Computed values

| compound | space group | system | method | remark | conduction-band effective mass [m_0] |
|---|---|---|---|---|---|
| LiNbO3-type MgTiO$_3$ | - | +0.75% uniaxial strain along [1-100] | r²SCAN+rVV10 | doubtful: the k-points may have missed a band edge, or a crossing of bands | 1.87 |
| CsRb3Pd2H8 | P-4 | at 4 GPa | r2SCAN meta-GGA | - | 1.04 |
| monoclinic C$_2$As$_2$F$_{12}$N$_2$Te$_4$ | P2$_1$/c | at 3 GPa | rVV10 | - | 1.01 |
| rhombohedral ordered RuSi$_{0.75}$Ge$_{0.25}$ | R3 | - | rSCAN | doubtful: the gap is so narrow that the bands may be inverted | 1.13 |